Na2AlRhO4 (sodium aluminum rhodium oxide) (C2/m, #12) by r2SCAN meta-GGA => net moment 0.0 μB/atom
Zr3N (zirconium nitride) (Cmcm, #63) by r2SCAN meta-GGA => net moment 0.0 μB/atom
CaYHfCu4Ge4 (Imm2) by r2SCAN meta-GGA => net moment 0.0 μB/atom
LaPd2GeSb (P4/nmm, #129) by r2SCAN+rVV10 => net moment 0.0 μB/atom
Lu24Cu23TiO72 (lutetium copper titanium oxide) (P-1, #2) by r2SCAN+U (remark: the magnetic order is undecided) => net moment 0.0 μB/atom
Pr-Ni-Ru compound Pr2NiRu (P21/m, #11) by r2SCAN meta-GGA (remark: 4f moments left out) => net moment 0.0 μB/atom
CsAuTe (cesium gold telluride) (Pmma, #51) by r2SCAN+rVV10 => net moment 0.0 μB/atom
La12Bi3TaO28 (lanthanum bismuth tantalum oxide) (C2/m, #12) by r2SCANh => net moment 0.0 μB/atom
Ca47FeSn16O16 (calcium iron tin oxide) (Cm, #8) by r2SCAN meta-GGA (remark: the magnetic order is undecided) => net moment 0.0 μB/atom
ScVB4 (scandium vanadium boride) (P6/mmm, #191) by DFT (PBEsol) => net moment 0.0 μB/atom
Y3C (P-3m1) by vdW-DF3-opt2 => net moment 0.0 μB/atom
PtAl15W8O48 (platinum aluminum tungsten oxide) (C2, #5) by HSE06 hybrid DFT (remark: the magnetic order is undecided) => net moment 0.0 μB/atom
Pr-Ni-Ga compound Pr2Ni3Ga (R-3m, #166) by r2SCAN meta-GGA (remark: 4f moments left out) => net moment 0.0 μB/atom
TiPo (P63/mmc, #194) by r2SCAN meta-GGA => net moment 0.0 μB/atom
ZrMnGe (Pnma) by r2SCAN+rVV10 => net moment 0.0 μB/atom
IrB2 (iridium diboride) (Pmmn, #59) by r2SCAN meta-GGA => net moment 0.0 μB/atom
TlHgAsS3 (Cmce, #64) by r2SCAN+rVV10 => net moment 0.0 μB/atom
Co2N (dicobalt nitride) (P4/mmm, #123) by r2SCAN meta-GGA => net moment 1.0 μB/atom
ThCo2Ge2 (thorium cobalt germanide) (I4/mmm, #139) by r2SCAN meta-GGA => net moment 0.4 μB/atom
Li-Hg compound LiHg3 (P63/mmc, #194) by r2SCAN meta-GGA => net moment 0.0 μB/atom
Ag2PbO2 (silver plumbite) (C2/c, #15) by HSE06 hybrid DFT => net moment 0.0 μB/atom
Li4Ca3Si2N6 (C2/m, #12) by r2SCAN meta-GGA => net moment 0.0 μB/atom
RhZr32Te31 (rhodium zirconium telluride) (Cm, #8) by r2SCAN meta-GGA (remark: the magnetic order is undecided) => net moment 0.0 μB/atom
MgCdBr4 (magnesium cadmium bromide) (I-4, #82) by HSE06 hybrid DFT => net moment 0.0 μB/atom
As4Te5Se (Cm) by r2SCAN+rVV10 => net moment 0.0 μB/atom
La-Ir compound LaIr (Cmcm, #63) by r2SCAN meta-GGA => net moment 0.0 μB/atom
Cs2Te4O9 (cesium tetratellurite) (I-42d, #122) by LAK => net moment 0.0 μB/atom
ScInS3 (I41/amd) by HSE06+D3 => net moment 0.0 μB/atom
Cu2MgSiSe2S2 (C2, #5) by r2SCAN meta-GGA => net moment 0.0 μB/atom
Lu2PtN2 (lutetium platinum nitride) (I4/mmm, #139) by r2SCAN meta-GGA => net moment 0.0 μB/atom
MgSn2O3 (magnesium tin oxide) (R-3, #148) by r2SCAN meta-GGA => net moment 0.0 μB/atom
Ga7Nb8BO32 (Cm, #8) by r2SCANh => net moment 0.0 μB/atom